Computed values

[r2SCAN+rVV10] Mo(100) surface carrying 2.5 adsorbed fluorine atoms per nm², with no termination before adsorption, in-plane supercell area: 0.79 nm2 (remark: a rebuilt layer, which a real surface needn't reach; from a provisional projection; r2SCAN+rVV10's magnetism here may be an artefact): pre-modification mean ICOHP of the Mo-Mo back bonds that survive, at surface Mo that becomes bonded to 1 added F = -2.21 eV, back-bond strength as mean ICOHP after modification, intact Mo–Mo bonds of surface Mo bonded to 1 added F = -1.95 eV